With RPBE, we obtain for Mg diffusion along the coincidence interface of Cu(111) with O-terminated α-quartz SiO2(0001) (matched at 4:1 surface cells, rotated by 0°, SiO2 strained by 2.8% and 2.8%) (remark: the same calculation in r2SCAN missed its lab check; an idealized interface; may depend on the cell's width) a migration barrier of the Mg interstitial or interstitialcy (along [1-21]) of 1.61 eV.